At the r2SCAN+D3(BJ) level, a 2D sheet of ZrS2Br2 shows a calculated widest gap near the Fermi level of 1.893 eV and a calculated gap between filled and empty levels of 1.893 eV.
At the r2SCAN level, As substituting for Ge (next to 3 Ge and 1 Sn) in Sn3Ge2 (space group Cm) (1 in 12) shows a substitution energy of 0.23 eV.
At the r2SCAN+SOC level, a neutral missing Y atom in tetragonal YTaAl (space group No. 129) (24-atom supercell, referenced to the pure elements) shows a formation energy of 3.63 eV.
According to PBEsol, hexagonal Hf2V3Fe (10-10) (space group No. 194) (4.4 Å thick layer) has a surface energy of 2.59 J/m².
According to r2SCAN, Cd on the Ga site in trigonal Nb6CrGa2 (space group No. 157) (1/6 substitution) has a density of states within about 0.4 eV of the Fermi level of 0.843 states/eV per atom.
According to PET-OMAD-S (machine-learned potential), tetragonal Y4PtIn3 (110) (space group No. 123) (5.0 Å thick layer) has a surface energy of 0.86 J/m².
At the vdW-DF-cx level, Fe on the Cr site in tetragonal V3Cr (space group No. 123) (1/8 substitution) (remark: doubtful: it includes the strain energy of another functional's geometry) shows a substitution energy of -0.76 eV.
According to PBEsol, Rh2O3(II)-type diiron trioxide (100) (space group No. 60) (13.8 Å thick layer) (remark: doubtful) has a surface energy of 1.03 J/m². Experiment gives Fe2O3 (haematite, R-3c) a mean surface energy of 1.357 J/m² (surface free energy in vacuo).